In-Ga-Zn oxide (amorphous, 2:1:3 metal atomic ratio), Zn atom (bonded to 4 O; 2.78 Å from the defect) at an O vacancy holding two H (charge +2; as one H on metal and a hydroxyl; the missing O was bonded to 3 In and 1 Zn; nearest metals In at 2.1 Å, In at 2.1 Å, Zn at 2.5 Å, In at 2.6 Å and Zn at 3.2 Å) | r2SCAN meta-GGA (remark: such values missed their lab check; a learned potential made the glass) | ⁶⁷Zn quadrupolar coupling constant C_Q: -20.8 MHz | EFG asymmetry parameter η: 0.89